1. Sr₈Sb₅Br (I-4): r2SCAN meta-GGA r²SCAN energy gap without spin-orbit interaction 1.42 eV